DFT (r2SCAN) run on LaSn3NbW3O16 (P1) finished: formation energy = -2.33 eV/atom
r2SCANh run on NaMg6GaO8 (Fm-3m) finished: formation energy = -2.74 eV/atom
HSE06+D3 run on SnO2 (Pbca) finished: formation energy = -1.67 eV/atom; vs lab value: SnO2 (rutile, P42/mnm): formation enthalpy -138.8 kcal/mol
r2SCAN+rVV10 run on SbOF2 (C2/c) finished: formation energy = -1.90 eV/atom
DFT (r2SCAN) run on Sc4MgB4ON2 (P3m1) finished: formation energy = -1.62 eV/atom
DFT (r2SCAN) run on BaRu2H6 (P41212) finished: formation energy = -0.32 eV/atom
DFT (r2SCAN) run on NaTiS2 (P63/mmc) finished: formation energy = -1.58 eV/atom
r2SCAN+rVV10 run on Ta5Se8 (C2/m) finished: formation energy = -0.85 eV/atom
DFT (r2SCAN) run on Mg3Ga9O16 (P-4m2) finished: formation energy = -2.23 eV/atom
r2SCAN+U run on Lu4GeMo3O14 (R3) finished: formation energy = -2.91 eV/atom
DFT (r2SCAN) run on Re3CN (P63mc) finished: formation energy = -0.02 eV/atom
r2SCAN+rVV10 run on Ba2GeP2N6 (C2221) finished: formation energy = -1.02 eV/atom
DFT (r2SCAN) run on UB2 (P6/mmm) finished: formation energy = -0.60 eV/atom; vs lab value: formation enthalpy -164.43 kJ/mol, or -0.56807 eV/atom (298 K)
DFT (r2SCAN) run on Ca4C (Pm-3m) finished: formation energy = 0.20 eV/atom
DFT (r2SCAN) run on NbNiGe (Pnma), no spin finished: formation energy = -0.53 eV/atom
r2SCAN+rVV10 run on LuSbPo3 (Pnma) finished: formation energy = -0.57 eV/atom
r2SCAN+rVV10 run on Mg2RhSb (F-43m) finished: formation energy = -0.28 eV/atom
r2SCAN+rVV10 run on AgVP2Se6 (P1) finished: formation energy = -0.38 eV/atom
DFT (r2SCAN) run on Cu4Zn5Al (P4/m) finished: formation energy = -0.12 eV/atom
r2SCAN+rVV10 run on Na3MgBiSe (Cc) finished: formation energy = -0.80 eV/atom
DFT (r2SCAN) run on Se5S (C2) finished: formation energy = 0.02 eV/atom
DFT (r2SCAN) run on ScSi (I41/amd) finished: formation energy = -0.84 eV/atom
DFT (r2SCAN) run on CuBe2BS4 (Pmc21) finished: formation energy = -0.83 eV/atom
DFT (r2SCAN) run on BeAlAsTe (R3m) finished: formation energy = -0.53 eV/atom
DFT (r2SCAN) run on Ba4Ga5AlO12Te (I-4) finished: formation energy = -2.54 eV/atom
DFT (r2SCAN) run on Ta2VRe2 (Cmcm) finished: formation energy = -0.41 eV/atom
DFT (r2SCAN) run on K3NaGa4O8 (P21/c) finished: formation energy = -2.04 eV/atom
r2SCAN+rVV10 run on Cs5SnSbP2 (Pnma) finished: formation energy = -0.55 eV/atom
DFT (r2SCAN) run on U2Fe2C3 (C2/m) finished: formation energy = -0.11 eV/atom
DFT (r2SCAN) run on Y2Cu9Zn8 (R-3m) finished: formation energy = -0.24 eV/atom
DFT (r2SCAN) run on η-Hf3N2 (R-3m) finished: formation energy = -1.61 eV/atom
DFT (r2SCAN) run on NaCl-type TmS finished: formation energy = -2.21 eV/atom